Calculated properties

At the r2SCAN level, CaPd₆Bi (P4/mmm) shows a spectral reflectance R(λ) at 450 nm of 58 %, a spectral reflectance R(λ) at 550 nm of 60 %, a spectral reflectance R(λ) at 633 nm of 61 % and a spectral reflectance R(λ) at 650 nm of 61 %. At the r2SCAN level, Pd₃PtAg₂ (P2₁/m) shows a spectral reflectance R(λ) at 450 nm of 58 %, a spectral reflectance R(λ) at 550 nm of 64 %, a spectral reflectance R(λ) at 633 nm of 66 % and a spectral reflectance R(λ) at 650 nm of 67 %. According to r2SCAN, MgZr₃PdPt₂In₂ (Amm2) has a spectral reflectance R(λ) at 450 nm of 50 %, a spectral reflectance R(λ) at 550 nm of 57 %, a spectral reflectance R(λ) at 633 nm of 59 % and a spectral reflectance R(λ) at 650 nm of 60 %. At the r2SCAN level, Sr₆Ag₁₆N (Im3̄m) shows a spectral reflectance R(λ) at 450 nm of 62 %, a spectral reflectance R(λ) at 550 nm of 65 %, a spectral reflectance R(λ) at 633 nm of 69 % and a spectral reflectance R(λ) at 650 nm of 69 %. At the r2SCAN level, ordered BaMg₀.₅Zn₀.₅ (Fm3̄m) shows a spectral reflectance R(λ) at 450 nm of 51 %, a spectral reflectance R(λ) at 550 nm of 63 %, a spectral reflectance R(λ) at 633 nm of 52 % and a spectral reflectance R(λ) at 650 nm of 50 %. At the r2SCAN level, Y6Ni2Rh (Immm) shows a spectral reflectance R(λ) at 450 nm of 51 %, a spectral reflectance R(λ) at 550 nm of 55 %, a spectral reflectance R(λ) at 633 nm of 55 % and a spectral reflectance R(λ) at 650 nm of 56 %. According to r2SCAN, SrCaCuAu (Amm2) has a spectral reflectance R(λ) at 450 nm of 49 %, a spectral reflectance R(λ) at 550 nm of 57 %, a spectral reflectance R(λ) at 633 nm of 50 % and a spectral reflectance R(λ) at 650 nm of 51 %. At the r2SCAN level, Sr5Ca2Sn3N2 (Cmmm) shows a spectral reflectance R(λ) at 450 nm of 36 %, a spectral reflectance R(λ) at 550 nm of 38 %, a spectral reflectance R(λ) at 633 nm of 36 % and a spectral reflectance R(λ) at 650 nm of 37 %.